* Sr3Ga2O6 in R-3: r²SCANh enthalpy of formation -2.63 eV/atom